According to revTPSS, a free-standing 2D crystal of Si3GeC4 has an ionization potential of 5.00 eV.
At the PBE level, a Zn-on-Si substitution (Zn_Si) in Pd2GeSi [Pmc21, #26] (1/8 substitution) shows a mean density of states in a window of roughly ±0.4 eV centred on E_F of 0.274 states/eV per atom.